DFT results

We ran rev-vdW-DF2 on BaCaH4 [Pmc21] and found that its volume per atom is 15 Å³ per atom.
We ran learned potential, on a structure that it relaxed and DFT didn't on the (011) surface plane of PdRhSb2 [P21/m] and found that its ΔE_C* (MLFF energy and relaxation, not DFT-relaxed) is 4.08 eV, its MLIP adsorption energy of CH3 at the MLIP-relaxed geometry, without DFT relaxation is 0.80 eV and its C adsorption energy minus CH3 adsorption energy from a machine-learned potential (geometry optimised with that potential, not DFT) is 3.28 eV.
When KMnO5Y2 [Immm] is calculated with r2SCAN+U, the magnetization M is 0.0 μB per atom.
We ran optB86b-vdW on Cl2Mg2S [R-3m] and found that its crystallographic density Dx is 2.47 g cm⁻³ and its energy above the convex hull of competing phases is 3 meV per atom.
We ran r2SCAN-D4 on chabazite-type SiO2 with 3 bridging CF2 groups and found that its bulk modulus B (isotropic strain) is 37.5 GPa and its mass per unit volume is 1.80 g cm⁻³.
We ran PBEsol interface lineup with HSE06 oxide band edges on the TiN gate on 1.8 nm HfO2 with a 0.74 nm SiO2 interfacial layer and 1 N in the oxygen plane and found that its effective work function is 3.93 eV.
We ran VASP (mBJ) on Ga2AsP with a dopant density of 1.5 × 10¹⁶ cm⁻³ over a thickness of 0.9 µm (remark: an upper limit) and found that its log10 of the tunneling current density at breakdown is -20 A/cm².
When Bi2Ge6O15 [P63/m] is calculated with r2SCAN, the volume per atom is 15 Å³ per atom.
When InP containing 10^15.4 Mg atoms/cm³, grown at 850 °C and anion richness 0.7 (0 = anion-poor, 1 = anion-rich) is calculated with VASP (PBEsol with hybrid band edges) (remark: in holes, at the solubility limit), the doping limit in cm⁻³ (log10) is 17.84.
When Cs3F6Ir [C2/m] is calculated with HSE06, the theoretical minimum direct band gap is 4.74 eV.
When the (110) surface plane of LaSb2 [I4/mmm] is calculated with r2SCAN+rVV10, the surface energy is 0.7 J m-2.
We ran our DFT code (PBE) with saddles on Cu_(1−x)Y_x (x = 0.22%) with 60 nm crystallites and Σ5(310) grain boundaries and found that its residual solute concentration in the matrix is 0.029 at% and its energy of the segregated relative to the unsegregated state is -2.04 eV.